| compound | space group | system | functional | remark | result |
|---|---|---|---|---|---|
| α-alumina | - | C incorporated on the O sublattice adjacent to Zr incorporated on the Al sublattice (C_O–Zr_Al), charge -1, atom: Zr with 1 C at 1.96 Å and 5 O at 2.00 to 2.23 Å, part of the defect | HSE06 ΔSCF on r²SCAN geometries | such values missed their lab check, which had only other elements | Zr 3d core-level shift with respect to Zr_Al in the +1 charge state -3.42 eV |
| orthorhombic Hf0.5Zr0.5O2(100) on amorphous SiO2 | - | Zr atom (bonded to 6 O at 1.99 to 2.61 Å and 1 Cl at 3.13 Å; bonded to the added Cl; 1.5 Å into the orthorhombic Hf0.5Zr0.5O2 from the interface) at an O vacancy with added Cl (charge +3; 0.5 Å into the amorphous SiO2 from the interface) in a stack | HSE06 ΔSCF | atoms' shifts narrowly missed their lab check; one small model of the interface; the alloy is an ordered stand-in | Zr 3d core-level binding-energy shift relative to the mean line inside the defect-free orthorhombic Hf0.5Zr0.5O2 1.06 eV |
| hexagonal lanthanum oxide | P-3m1 | Zr incorporated on the La sublattice adjacent to a vacancy on the La sublattice (Zr_La–V_La), charge -2, atom: Zr with 5 O at 2.00 to 2.17 Å, part of the defect | PBEsol ΔSCF on r²SCAN geometries | such values missed their lab check, which had only other elements | Zr 3d core-level shift with respect to Zr_La in the +1 charge state -0.57 eV |
| zircon-type ZrSiO4 | - | F incorporated on the O sublattice adjacent to a vacancy on the Si sublattice (F_O–V_Si), charge -3, atom: Zr with 7 O at 1.99 to 2.42 Å and 1 F at 2.23 Å, 2.2 Å from the defect | HSE06 ΔSCF on r²SCAN geometries | such values missed their lab check, which had only other elements | change in zirconium 3d binding energy from its perfect-crystal value -1.13 eV |